Simulation summary

Task: estimate the r2SCAN + SOC result for holes in HgGeSe (P3m1) (remark: The undoped crystal's own electrons and holes change the coefficient by 10 μV/K or more up to 10¹⁹ per cm³ at 300 K, up to 10²⁰ at 600 K and up to 10²⁰ at 900 K, and the second set's often at heavier doping and lower temperature too. Those values, of which some even have their sign reversed, hang on the gap, and on giving electrons and holes the same relaxation time. r2SCAN usually makes a gap too narrow. HSE06 gives these bands a gap of 0.20 eV).
Answer: Seebeck coefficient at 900 K and a carrier concentration of 1e+18 cm⁻³ -46 uV/K, Seebeck coefficient at 900 K and a carrier concentration of 1e+19 cm⁻³ -24 uV/K, Seebeck coefficient at 900 K and a carrier concentration of 1e+20 cm⁻³ 118 uV/K and Seebeck coefficient at 900 K and a carrier concentration of 1e+21 cm⁻³ 61 uV/K